PET-OMATPES (a learned potential that was trained on r2SCAN), at its own relaxed structure and not DFT's run on BeSO4 (space group I-4) finished: ΔH_f = -1.98 eV/atom [measured: formation enthalpy = -288.05 kcal/mol (α, 298 K)]
DFT (LDA) run on NbF5 (space group C2/m) finished: ΔH_f = -3.29 eV/atom [measured: formation enthalpy = -1813 kJ/mol (monoclinic, 298 K)]